Within r2SCAN shifted to the HSE06 gap with spin–orbit coupling, Bi2Ti2O7 (Ima2) is found to have a direct absorption onset at α = 1 μm⁻¹ of 3.86 eV, a calculated E_onset − E_g of 0.31 eV, a direct absorption onset at α = 10 μm⁻¹ of 3.95 eV, a direct absorption coefficient at 589 nm of 0.00 per μm and a photovoltaic efficiency limit of a 0.5 μm film from direct optical transitions of 0.1 %.

Within r2SCAN shifted to the HSE06 gap, double perovskite NbSmSr2O6 (remark: 4f levels left out) is found to have a direct absorption onset at α = 1 μm⁻¹ of 5.04 eV, a calculated E_onset − E_g of 0.24 eV, a direct absorption onset at α = 10 μm⁻¹ of 5.19 eV, a direct absorption coefficient at 589 nm of 0.00 per μm and a photovoltaic efficiency limit of a 0.5 μm film from direct optical transitions of 0.0 %.